Calculated properties

| Compound | Space group | Functional | Result | lab value |
|---|---|---|---|---|
| SiC | P-3m1 | HSE | valence-band N$_v$*K* at the HSE06 level 2.0; m$_h$* in the lightest direction (HSE06) 0.69 m0; minimum same-k energy spacing between the topmost valence band and the next near the valence band maximum in HSE06 0.02 eV; assured hole Fermi surface complexity factor (HSE06) 2.0; assured valence-band density of states effective mass at the HSE06 level 1.64 m0 | - |
| La$_3$MnO$_7$ | Cmcm | r²SCAN | largest atomic magnetic moment 2.28 μ_B; saturation magnetization 0.15 T; magnitude of the spin polarization at the Fermi level 94 %; ferromagnetic stabilization energy relative to the lowest competing magnetic order 11 meV per magnetic atom | - |
| Al$_2$LaNbO$_9$Sr$_2$ | P$\bar{3}$m1 | HSE | enthalpy of formation -3.19 eV per atom | - |
| B2O3 | Pbcn | HSE | calculated energy band gap 10.59 eV | B2O3 (α, hexagonal, P3121): band gap 9.0 eV |